Calculations on tetragonal Sr2Pt4Si3 in I-4m2, No. 119 with DFT-r2SCAN (remark: metallic, and in good metals electrons carry most of the heat) yield a Pugh's ratio B/G of 3.02, a longitudinal sound velocity of 4.15 km s⁻¹, a transverse elastic wave velocity v_t of 1.99 km s⁻¹, an average sound speed v_avg of 2.24 km s⁻¹, a T_Debye of 248 K and a minimum lattice thermal conductivity of 0.62 W/m·K.

With DFT-r2SCAN, we obtain for rhombohedral BaMgPdAu in R3m, No. 160 an abs. cross section per particle volume (small sphere in water, 400–700 nm) of 27 μm²/μm³ and an abs. cross section per particle volume (small sphere in water, 700–1350 nm) of 6.8 μm²/μm³.

Calculations on orthorhombic LaYCo2Si4 in Amm2, No. 38 with DFT-r2SCAN yield a Co–Si nearest-neighbor distance of 2.20 Å, an Y–Si nearest-neighbor distance of 3.02 Å and a La–Si nearest-neighbor distance of 3.09 Å.

Calculations on trigonal ordered Ba0.5Sr0.5CuP in P-3m1, No. 164 with DFT-r2SCAN yield a 450 nm reflectance of 41 %, a 550 nm reflectance of 41 %, a 633 nm reflectance of 37 % and a 650 nm reflectance of 37 %.

Calculations on tetragonal KNaLaTaO5 in P4/nmm, No. 129 with DFT-r2SCAN yield a B_0 of 80 GPa.

With r2SCAN+U+rVV10, we obtain for RbBaCrCl6 in P-31c an EFG V_zz (Rb) of 1.82 ×10²¹ V/m², an asymmetry parameter of the electric field gradient at Rb of 0.00, an absolute value of eQV_zz/h at the rubidium nucleus of 5.87 MHz, a highest pure quadrupole resonance frequency of rubidium of 2.93 MHz, an EFG V_zz (Ba) of 9.76 ×10²¹ V/m² and an asymmetry parameter of the electric field gradient at Ba of 0.00.

With r2SCAN+rVV10, we obtain for trigonal RbLiNpCl6 in P-31c, No. 163 a Li–Cl nearest-neighbor distance of 2.57 Å, a Np–Cl nearest-neighbor distance of 2.61 Å and a Rb–Cl nearest-neighbor distance of 3.24 Å.

With r2SCAN+rVV10, we obtain for monoclinic CsTlAgI3 in P2_1/m, No. 11 an EFG V_zz (Cs) of -3.13 ×10²¹ V/m², an asymmetry parameter of the electric field gradient at Cs of 0.31, an absolute value of eQV_zz/h at the cesium nucleus of 0.259 MHz, a highest pure quadrupole resonance frequency of cesium of 0.055 MHz, an EFG V_zz (Tl) of -2.69 ×10²¹ V/m² and an asymmetry parameter of the electric field gradient at Tl of 0.76.

With r2SCAN+U+rVV10, we obtain for tetragonal Rb2MnBr5 in I4mm, No. 107 a V/N of 34.7 A^3/atom.

Calculations on triclinic C12H10Cu3N36O2 in P-1, No. 2 with r2SCAN+rVV10 yield a n(N 2p) per atom summed over filled states of 3.4, a centroid of the occupied N 2p PDOS (E_VBM = 0) of -4.83 eV, a n(H 1s) per atom summed over filled states of 0.4 and a centroid of the occupied H 1s PDOS (E_VBM = 0) of -7.84 eV.

With DFT-r2SCAN, we obtain for orthorhombic Au2Sn in Pnma, No. 62 an ε_2 at 3 eV excluding the intraband (Drude) term of 7.7 and an ε_2 at 5 eV excluding the intraband (Drude) term of 5.0.

With r2SCAN with spin–orbit coupling, we obtain for monoclinic Cs4UO2(CO3)3 in C2/c, No. 15 a magnitude of the valence-band spin splitting of 0.00 meV, a VB spin-splitting coefficient α of 0.00 eV Å, a conduction-band spin splitting Δ_c of 0.00 meV and a spin-splitting parameter α of the conduction band of 0.00 eV Å.